Computed values

RPBE on r²SCAN geometries predicts that solute Rh atoms in Ta2C (tantalum hemicarbide) (space group P-3m1) (Δμi ≤ 0 and vacancy E_f ≥ 0 as the only bounds on the rich limits, no limits from other compounds) (remark: not checked against measurements) has a Ta-rich equilibrium activation enthalpy of interstitial diffusion, with its most stable site as the zero of energy of 6.42 eV and a C-rich equilibrium activation enthalpy of interstitial diffusion, with its most stable site as the zero of energy of 7.41 eV.